V31YC32 (Pm-3m) / r2SCAN / largest local moment: 0.32 μB / saturation magnetic polarisation J_s: 0.01 T / magnitude of the spin polarization at the Fermi level: 2 %